DFT results

1. Ti3Sr2BaO9 (P-3m1, No. 164): PBEsol lowest zone-center optical phonon frequency (negative if imaginary) -113.7 cm-1
2. hexagonal close-packed Zr: PBEsol lowest zone-center optical phonon frequency (negative if imaginary) 66.54 cm-1
3. SnSi4C5 (P3m1, No. 156), (11-20) biaxial strain, ε = +1%: MACE-MPA-0+D3(BJ) (machine-learned potential) lowest zone-center optical phonon frequency (negative if imaginary) 93.59 cm-1
4. HgCdCl4 (C2/m, No. 12): PET-MAD-S 1.6+D3(BJ) (machine-learned potential) lowest zone-center optical phonon frequency (negative if imaginary) 34.32 cm-1
5. BiIn2HgMg2 (Pm, No. 6): MACE-MPA-0 (machine-learned potential) lowest zone-center optical phonon frequency (negative if imaginary) 10.52 cm-1
6. KBiSn2O6 (C2/m): MACE-MPA-0 (machine-learned potential) lowest zone-center optical phonon frequency (negative if imaginary) -76.04 cm-1
7. 3R delafossite CuYO2, uniaxial ε_[0001] = +1%, ε⊥ = 0: PBE lowest zone-center optical phonon frequency (negative if imaginary) 120.9 cm-1
8. PtAsCu6 (Fm-3m, No. 225): PBE lowest zone-center optical phonon frequency (negative if imaginary) 80.59 cm-1
9. HfSSe (C2/m), +1.2% shear strain between [010] and [100]: rev-vdW-DF2 lowest zone-center optical phonon frequency (negative if imaginary) 55.88 cm-1
10. Co2RuSi6 (P-3m1, No. 164): PET-OMat-S (machine-learned potential) lowest zone-center optical phonon frequency (negative if imaginary) 103.5 cm-1
11. PbSc2ZrO6 (R32): SevenNet-l3i5+D3(BJ) (machine-learned potential) lowest zone-center optical phonon frequency (negative if imaginary) -229.8 cm-1
12. SnSi3 (P-4m2, No. 115): LDA lowest zone-center optical phonon frequency (negative if imaginary) 93.77 cm-1
13. InS (I4/mcm): PBE lowest zone-center optical phonon frequency (negative if imaginary) -43.93 cm-1
14. SnIn2La (P4/mmm, No. 123): PBE lowest zone-center optical phonon frequency (negative if imaginary) 47.90 cm-1
15. TaAlLa2O7 (Cmmm, No. 65): MACE-MPA-0 (machine-learned potential) lowest zone-center optical phonon frequency (negative if imaginary) -331.3 cm-1
16. B2 AlRu, (111) biaxial strain, ε = +2%: PBEsol lowest zone-center optical phonon frequency (negative if imaginary) 289.4 cm-1